When WSeBr₄ (I4, no. 79) is calculated with HSE, the theoretical band gap is 2.07 eV.
We ran HSE on K₂AgBi (Cmcm, no. 63) and found that its theoretical band gap is 1.27 eV.
When CsCoCl₃ (cesium cobalt trichloride) (P6₃/mmc, no. 194) is calculated with HSE, the theoretical band gap is 4.29 eV.
We ran r2SCANh on Ag₂BeSiS₄ (I4̄, no. 82) and found that its theoretical band gap is 3.39 eV.
When Ta₃O₇F (Cmm2, no. 35) is calculated with an optimally tuned hybrid with spin-orbit coupling, the theoretical band gap is 3.97 eV.
We ran r²SCAN on Ba₂Fe₂OSe₂F₂ (I4/mmm, no. 139) and found that its theoretical band gap is 0.81 eV.
We ran r2SCANh on LiBeBO3 (P1) and found that its theoretical band gap is 8.26 eV.
Measurements on PbI2 (P-3m1) find a band gap of 2.6 eV (300 K). When PbI₂ (lead iodide) (Pa3̄, no. 205) is calculated with HSE, the theoretical band gap is 2.86 eV.
We ran optB86b-vdW on CsGaCl4 (Pmn21) and found that its theoretical band gap is 4.37 eV.
When ScPd₂Tl (Fm3̄m, no. 225) is calculated with r²SCAN, the theoretical band gap is 0.00 eV.
We ran r2SCAN+U on Cs₂CrBr₄ (P4/mmm, no. 123) and found that its theoretical band gap is 2.80 eV.
We ran HSEsol on Li₂CdAl₂Te₅ (P1, no. 1) and found that its theoretical band gap is 2.84 eV.